Computed values

formula	symmetry	case	functional	result
Ca3Mg2Cu2As4	P-3m1	-	HSE06	theoretical bandgap 1.0 eV
HgWO4	Cmcm	-	r2SCAN	electron band mass 0.47 m₀
CaGe4O9	C2	+1% biaxial strain in the (010) plane, other dimensions held	MACE-MPA-0 (machine-learned potential)	strain energy 2.156 meV per atom; average in-plane stress (σxx + σyy)/2 (tensile > 0) 2.690 GPa
Ag5S2Cl	C2/m	-	PBEsol	electron band mass 0.29 m₀